Relaxed structures from a DFT study of these cases, among others:
- a bilayer of GaSe-type Ga2SeTe (Te-Ga-Ga-Se from the bottom) on ZrSe2 in AbC AccA stacking; sites lettered from the bottom, anions in capitals, strained to a common lattice
- a bilayer of GaSe-type Ga2SeTe (Te-Ga-Ga-Se from the bottom) on ZrSe2 in AbC BaaB stacking; sites lettered from the bottom, anions in capitals, strained to a common lattice
- a bilayer of GaSe-type Ga2SeTe (Te-Ga-Ga-Se from the bottom) on ZrSe2 midway between AbC AccA and AbC BaaB stacking; sites lettered from the bottom, anions in capitals, strained to a common lattice
- a bilayer of GaSe-type Ga2SeTe (Te-Ga-Ga-Se from the bottom) on ZrSe2 in AbC CbbC stacking; sites lettered from the bottom, anions in capitals, strained to a common lattice
- a bilayer of GaSe-type Ga2SeTe (Te-Ga-Ga-Se from the bottom) on ZrSe2 sliding from AbC AccA to AbC BaaB stacking; sites lettered from the bottom, anions in capitals, strained to a common lattice
- a bilayer of GaSe-type Ga2SeTe (Te-Ga-Ga-Se from the bottom) on ZrSe2 with its upper layer shifted 1/6 of the cell's long diagonal from AbC CbbC stacking; sites lettered from the bottom, anions in capitals, strained to a common lattice
- a bilayer of GaSe-type Ga2SeTe (Te-Ga-Ga-Se from the bottom) on ZrSe2 with its upper layer shifted 5/12 of the cell's long diagonal from AbC CbbC stacking; sites lettered from the bottom, anions in capitals, strained to a common lattice
- a bilayer of GaSe-type Ga2SeTe (Te-Ga-Ga-Se from the bottom) on ZrSe2 with its upper layer shifted 7/12 of the cell's long diagonal from AbC CbbC stacking; sites lettered from the bottom, anions in capitals, strained to a common lattice

They can include metastable forms, forms that only their symmetry keeps from distorting, and reference structures, such as a clean host or a free molecule. Many lattices were held, and may come from another functional.

A free-standing sheet (2 Ga, 3 Se, 1 Te and 1 Zr atoms), relaxed in r2SCAN+rVV10:
7
Lattice="3.3377 -1.927 0 3.3377 1.927 0 0 0 26" pbc="T T F"
Se 0 0 7.034
Zr 2.225 0 8.574
Se 4.45 0 10.114
Te 4.45 0 14.055
Ga 2.225 0 15.415
Ga 2.225 0 17.842
Se 4.45 0 18.959

A free-standing sheet (2 Ga, 3 Se, 1 Te and 1 Zr atoms), relaxed in r2SCAN+rVV10 with the layers' lateral shift held:
7
Lattice="3.3377 -1.927 0 3.3377 1.927 0 0 0 26" pbc="T T F"
Se 0 0 7.179
Zr 2.229 0 8.719
Se 4.446 0 10.26
Te 5.579 0 13.927
Ga 3.35 0 15.286
Ga 3.324 0 17.712
Se 5.548 0 18.83

A free-standing sheet (2 Ga, 3 Se, 1 Te and 1 Zr atoms), relaxed in r2SCAN+rVV10:
7
Lattice="3.3377 -1.927 0 3.3377 1.927 0 0 0 26" pbc="T T F"
Se 0 0 7.343
Zr 2.225 0 8.883
Se 4.45 0 10.427
Te 0 0 13.736
Ga 4.45 0 15.095
Ga 4.45 0 17.521
Se 0 0 18.638

A free-standing sheet (2 Ga, 3 Se, 1 Te and 1 Zr atoms), relaxed in r2SCAN+rVV10 with the layers' lateral shift held:
7
Lattice="3.3377 -1.927 0 3.3377 1.927 0 0 0 26" pbc="T T F"
Se 6.675 0 7.313
Zr 2.224 0 8.853
Se 4.452 0 10.395
Te 0.547 0 13.777
Ga 4.999 0 15.136
Ga 5.015 0 17.562
Se 0.565 0 18.68

A free-standing sheet (2 Ga, 3 Se, 1 Te and 1 Zr atoms), relaxed in r2SCAN+rVV10 with the layers' lateral shift held:
7
Lattice="3.3377 -1.927 0 3.3377 1.927 0 0 0 26" pbc="T T F"
Se 0 0 7.269
Zr 2.225 0 8.809
Se 4.451 0 10.352
Te 1.108 0 13.815
Ga 5.558 0 15.174
Ga 5.567 0 17.601
Se 1.117 0 18.718

A free-standing sheet (2 Ga, 3 Se, 1 Te and 1 Zr atoms), relaxed in r2SCAN+rVV10 with the layers' lateral shift held:
7
Lattice="3.3377 -1.927 0 3.3377 1.927 0 0 0 26" pbc="T T F"
Se 0 0 7.266
Zr 2.226 0 8.805
Se 4.449 0 10.348
Te 1.671 0 13.812
Ga 6.119 0 15.171
Ga 6.118 0 17.598
Se 1.668 0 18.715

A free-standing sheet (2 Ga, 3 Se, 1 Te and 1 Zr atoms), relaxed in r2SCAN+rVV10:
7
Lattice="3.3377 -1.927 0 3.3377 1.927 0 0 0 26" pbc="T T F"
Se 0 0 7.275
Zr 2.225 0 8.814
Se 4.45 0 10.357
Te 2.225 0 13.788
Ga 0 0 15.147
Ga 0 0 17.573
Se 2.225 0 18.69

A free-standing sheet (2 Ga, 3 Se, 1 Te and 1 Zr atoms), relaxed in r2SCAN+rVV10 with the layers' lateral shift held:
7
Lattice="3.3377 -1.927 0 3.3377 1.927 0 0 0 26" pbc="T T F"
Se 0 0 7.162
Zr 2.222 0 8.702
Se 4.454 0 10.243
Te 3.324 0 13.939
Ga 1.103 0 15.299
Ga 1.124 0 17.725
Se 3.349 0 18.843

A free-standing sheet (2 Ga, 3 Se, 1 Te and 1 Zr atoms), relaxed in rev-vdW-DF2:
7
Lattice="3.3391 -1.9278 0 3.3391 1.9278 0 0 0 26" pbc="T T F"
Se 0 0 7.048
Zr 2.226 0 8.598
Se 4.452 0 10.151
Te 4.452 0 13.97
Ga 2.226 0 15.366
Ga 2.226 0 17.811
Se 4.452 0 18.963

A free-standing sheet (2 Ga, 3 Se, 1 Te and 1 Zr atoms), relaxed in rev-vdW-DF2 with the layers' lateral shift held:
7
Lattice="3.3391 -1.9278 0 3.3391 1.9278 0 0 0 26" pbc="T T F"
Se 0.001 0 7.187
Zr 2.231 0 8.737
Se 4.446 0 10.292
Te 5.585 0 13.844
Ga 3.352 0 15.241
Ga 3.323 0 17.686
Se 5.549 0 18.837

A free-standing sheet (2 Ga, 3 Se, 1 Te and 1 Zr atoms), relaxed in rev-vdW-DF2:
7
Lattice="3.3391 -1.9278 0 3.3391 1.9278 0 0 0 26" pbc="T T F"
Se 0 0 7.353
Zr 2.226 0 8.903
Se 4.452 0 10.462
Te 0 0 13.651
Ga 4.452 0 15.049
Ga 4.452 0 17.494
Se 0 0 18.645

A free-standing sheet (2 Ga, 3 Se, 1 Te and 1 Zr atoms), relaxed in rev-vdW-DF2 with the layers' lateral shift held:
7
Lattice="3.3391 -1.9278 0 3.3391 1.9278 0 0 0 26" pbc="T T F"
Se 6.677 0 7.322
Zr 2.225 0 8.871
Se 4.455 0 10.43
Te 0.545 0 13.692
Ga 5 0 15.09
Ga 5.019 0 17.536
Se 0.567 0 18.687

A free-standing sheet (2 Ga, 3 Se, 1 Te and 1 Zr atoms), relaxed in rev-vdW-DF2 with the layers' lateral shift held:
7
Lattice="3.3391 -1.9278 0 3.3391 1.9278 0 0 0 26" pbc="T T F"
Se 0 0 7.274
Zr 2.225 0 8.823
Se 4.453 0 10.382
Te 1.107 0 13.733
Ga 5.56 0 15.132
Ga 5.571 0 17.578
Se 1.119 0 18.729

A free-standing sheet (2 Ga, 3 Se, 1 Te and 1 Zr atoms), relaxed in rev-vdW-DF2 with the layers' lateral shift held:
7
Lattice="3.3391 -1.9278 0 3.3391 1.9278 0 0 0 26" pbc="T T F"
Se 0.001 0 7.277
Zr 2.226 0 8.825
Se 4.451 0 10.385
Te 1.672 0 13.725
Ga 6.122 0 15.124
Ga 6.121 0 17.57
Se 1.668 0 18.721

A free-standing sheet (2 Ga, 3 Se, 1 Te and 1 Zr atoms), relaxed in rev-vdW-DF2:
7
Lattice="3.3391 -1.9278 0 3.3391 1.9278 0 0 0 26" pbc="T T F"
Se 0 0 7.284
Zr 2.226 0 8.831
Se 4.452 0 10.393
Te 2.226 0 13.701
Ga 0 0 15.101
Ga 0 0 17.547
Se 2.226 0 18.698

A free-standing sheet (2 Ga, 3 Se, 1 Te and 1 Zr atoms), relaxed in rev-vdW-DF2 with the layers' lateral shift held:
7
Lattice="3.3391 -1.9278 0 3.3391 1.9278 0 0 0 26" pbc="T T F"
Se 6.677 0 7.17
Zr 2.222 0 8.72
Se 4.457 0 10.275
Te 3.325 0 13.857
Ga 1.106 0 15.253
Ga 1.124 0 17.699
Se 3.35 0 18.85

A free-standing sheet (2 Ga, 3 Se, 1 Te and 1 Zr atoms), relaxed in optB86b-vdW:
7
Lattice="3.3326 -1.9241 0 3.3326 1.9241 0 0 0 26" pbc="T T F"
Se 0 0 7.046
Zr 2.222 0 8.6
Se 4.444 0 10.156
Te 4.444 0 13.973
Ga 2.222 0 15.37
Ga 2.222 0 17.811
Se 4.444 0 18.964

A free-standing sheet (2 Ga, 3 Se, 1 Te and 1 Zr atoms), relaxed in optB86b-vdW with the layers' lateral shift held:
7
Lattice="3.3326 -1.9241 0 3.3326 1.9241 0 0 0 26" pbc="T T F"
Se 0.001 0 7.186
Zr 2.227 0 8.739
Se 4.437 0 10.296
Te 5.575 0 13.847
Ga 3.346 0 15.246
Ga 3.316 0 17.686
Se 5.538 0 18.839

A free-standing sheet (2 Ga, 3 Se, 1 Te and 1 Zr atoms), relaxed in optB86b-vdW:
7
Lattice="3.3326 -1.9241 0 3.3326 1.9241 0 0 0 26" pbc="T T F"
Se 0 0 7.35
Zr 2.222 0 8.903
Se 4.444 0 10.465
Te 0 0 13.655
Ga 4.444 0 15.055
Ga 4.444 0 17.496
Se 0 0 18.648

A free-standing sheet (2 Ga, 3 Se, 1 Te and 1 Zr atoms), relaxed in optB86b-vdW with the layers' lateral shift held:
7
Lattice="3.3326 -1.9241 0 3.3326 1.9241 0 0 0 26" pbc="T T F"
Se 6.664 0 7.32
Zr 2.22 0 8.873
Se 4.446 0 10.435
Te 0.543 0 13.695
Ga 4.99 0 15.095
Ga 5.009 0 17.536
Se 0.566 0 18.689

A free-standing sheet (2 Ga, 3 Se, 1 Te and 1 Zr atoms), relaxed in optB86b-vdW with the layers' lateral shift held:
7
Lattice="3.3326 -1.9241 0 3.3326 1.9241 0 0 0 26" pbc="T T F"
Se 0 0 7.273
Zr 2.221 0 8.825
Se 4.444 0 10.387
Te 1.105 0 13.736
Ga 5.549 0 15.137
Ga 5.56 0 17.578
Se 1.116 0 18.731

A free-standing sheet (2 Ga, 3 Se, 1 Te and 1 Zr atoms), relaxed in optB86b-vdW with the layers' lateral shift held:
7
Lattice="3.3326 -1.9241 0 3.3326 1.9241 0 0 0 26" pbc="T T F"
Se 0.001 0 7.273
Zr 2.222 0 8.824
Se 4.442 0 10.388
Te 1.669 0 13.73
Ga 6.11 0 15.131
Ga 6.109 0 17.572
Se 1.665 0 18.725

A free-standing sheet (2 Ga, 3 Se, 1 Te and 1 Zr atoms), relaxed in optB86b-vdW:
7
Lattice="3.3326 -1.9241 0 3.3326 1.9241 0 0 0 26" pbc="T T F"
Se 0 0 7.283
Zr 2.222 0 8.833
Se 4.444 0 10.398
Te 2.222 0 13.705
Ga 0 0 15.106
Ga 0 0 17.547
Se 2.222 0 18.7

A free-standing sheet (2 Ga, 3 Se, 1 Te and 1 Zr atoms), relaxed in optB86b-vdW with the layers' lateral shift held:
7
Lattice="3.3326 -1.9241 0 3.3326 1.9241 0 0 0 26" pbc="T T F"
Se 6.664 0 7.168
Zr 2.218 0 8.72
Se 4.448 0 10.279
Te 3.317 0 13.861
Ga 1.103 0 15.259
Ga 1.123 0 17.7
Se 3.344 0 18.853

A free-standing sheet (2 Ga, 3 Se, 1 Te and 1 Zr atoms), relaxed in LDA:
7
Lattice="3.2813 -1.8945 0 3.2813 1.8945 0 0 0 26" pbc="T T F"
Se 0 0 7.16
Zr 2.188 0 8.696
Se 4.375 0 10.237
Te 4.375 0 13.959
Ga 2.188 0 15.337
Ga 2.188 0 17.735
Se 4.375 0 18.864

A free-standing sheet (2 Ga, 3 Se, 1 Te and 1 Zr atoms), relaxed in LDA with the layers' lateral shift held:
7
Lattice="3.2813 -1.8945 0 3.2813 1.8945 0 0 0 26" pbc="T T F"
Se 0.001 0 7.309
Zr 2.192 0 8.844
Se 4.37 0 10.388
Te 5.486 0 13.826
Ga 3.294 0 15.205
Ga 3.267 0 17.604
Se 5.454 0 18.733

A free-standing sheet (2 Ga, 3 Se, 1 Te and 1 Zr atoms), relaxed in LDA:
7
Lattice="3.2813 -1.8945 0 3.2813 1.8945 0 0 0 26" pbc="T T F"
Se 0 0 7.497
Zr 2.188 0 9.032
Se 4.375 0 10.584
Te 0 0 13.616
Ga 4.375 0 14.999
Ga 4.375 0 17.397
Se 0 0 18.526

A free-standing sheet (2 Ga, 3 Se, 1 Te and 1 Zr atoms), relaxed in LDA with the layers' lateral shift held:
7
Lattice="3.2813 -1.8945 0 3.2813 1.8945 0 0 0 26" pbc="T T F"
Se 6.562 0 7.466
Zr 2.186 0 9.001
Se 4.378 0 10.552
Te 0.534 0 13.656
Ga 4.911 0 15.039
Ga 4.934 0 17.437
Se 0.559 0 18.567

A free-standing sheet (2 Ga, 3 Se, 1 Te and 1 Zr atoms), relaxed in LDA with the layers' lateral shift held:
7
Lattice="3.2813 -1.8945 0 3.2813 1.8945 0 0 0 26" pbc="T T F"
Se 0 0 7.414
Zr 2.187 0 8.948
Se 4.376 0 10.498
Te 1.086 0 13.702
Ga 5.461 0 15.085
Ga 5.477 0 17.483
Se 1.101 0 18.612

A free-standing sheet (2 Ga, 3 Se, 1 Te and 1 Zr atoms), relaxed in LDA with the layers' lateral shift held:
7
Lattice="3.2813 -1.8945 0 3.2813 1.8945 0 0 0 26" pbc="T T F"
Se 0 0 7.405
Zr 2.188 0 8.938
Se 4.375 0 10.489
Te 1.641 0 13.704
Ga 6.014 0 15.086
Ga 6.017 0 17.484
Se 1.641 0 18.613

A free-standing sheet (2 Ga, 3 Se, 1 Te and 1 Zr atoms), relaxed in LDA:
7
Lattice="3.2813 -1.8945 0 3.2813 1.8945 0 0 0 26" pbc="T T F"
Se 0 0 7.414
Zr 2.188 0 8.945
Se 4.375 0 10.498
Te 2.188 0 13.681
Ga 0 0 15.063
Ga 0 0 17.461
Se 2.188 0 18.59

A free-standing sheet (2 Ga, 3 Se, 1 Te and 1 Zr atoms), relaxed in LDA with the layers' lateral shift held:
7
Lattice="3.2813 -1.8945 0 3.2813 1.8945 0 0 0 26" pbc="T T F"
Se 6.562 0 7.285
Zr 2.186 0 8.82
Se 4.378 0 10.365
Te 3.271 0 13.844
Ga 1.088 0 15.223
Ga 1.102 0 17.621
Se 3.29 0 18.751

A free-standing sheet (2 Ga, 3 Se, 1 Te and 1 Zr atoms), relaxed in r2SCAN+rVV10 with the layers' lateral shift held:
7
Lattice="3.3377 -1.927 0 3.3377 1.927 0 0 0 26" pbc="T T F"
Se 3.338 1.926 7.223
Zr 2.224 -0.002 8.763
Se 4.451 0.004 10.304
Te 1.11 0.469 13.861
Ga 5.559 0.474 15.22
Ga 5.565 0.492 17.647
Se 1.116 0.492 18.764
